DFT results

Σ83 (119)[1-10] symmetric tilt grain boundary in diamond-cubic C
functional: PBEsol
remark: from thin grains and few k-points, so it can be tenths of an eV off; a lower structure may exist
highest occupied level relative to the bulk VBM: -0.30 eV
lowest empty level relative to the bulk CBM: -0.22 eV

Σ41 (540)[001] symmetric tilt grain boundary in diamond-cubic Si
functional: r2SCAN
remark: from thin grains and few k-points, so it can be tenths of an eV off; may depend on the cell's size
highest occupied level relative to the bulk VBM: 0.14 eV
lowest empty level relative to the bulk CBM: -0.03 eV

Σ5 (310)[001] symmetric tilt grain boundary in rutile TiO2
functional: r2SCAN
remark: from thin grains and few k-points, so it can be tenths of an eV off; may depend on the cell's size
highest occupied level relative to the bulk VBM: -0.12 eV
lowest empty level relative to the bulk CBM: 0.05 eV

Σ21 (111) twist grain boundary in rock-salt MgO
functional: PBEsol
remark: from thin grains and few k-points, so it can be tenths of an eV off; the two grains' band edges are offset, which narrows the gap
highest occupied level relative to the bulk VBM: 0.04 eV
lowest empty level relative to the bulk CBM: -0.03 eV

the (-111) twin boundary in monoclinic HfO2
functional: PBEsol
remark: from thin grains and few k-points, so it can be tenths of an eV off; the two grains' band edges are offset, which narrows the gap
highest occupied level relative to the bulk VBM: -0.03 eV
lowest empty level relative to the bulk CBM: 0.19 eV

the (221)[1-10] symmetric tilt grain boundary in rutile SnO2
functional: r2SCAN
remark: from thin grains and few k-points, so it can be tenths of an eV off; the two grains' band edges are offset, which narrows the gap
highest occupied level relative to the bulk VBM: 0.23 eV
lowest empty level relative to the bulk CBM: -0.11 eV

the Σ5 (210)[001] symmetric tilt grain boundary in diamond-cubic Ge
functional: r2SCAN
remark: from thin grains and few k-points, so it can be tenths of an eV off
highest occupied level relative to the bulk VBM: -0.10 eV
lowest empty level relative to the bulk CBM: 0.02 eV